Computed values

[HSE] CsLiWO4 (I-4): computed min. direct gap = 6.27 eV
[PBE0] rhombohedral La2ZnSiO6 (R-3, no. 148): computed min. direct gap = 6.82 eV, D_calc = 6.92 g/cm3, E_compound − E_competing phases = 109 meV per atom
[HSE] tetragonal ordered Cs0.2Li0.8I0.6Cl0.4 (P-4m2, no. 115): computed min. direct gap = 5.39 eV
[HSE] Ga2SnBr8 (C2/m): computed min. direct gap = 3.77 eV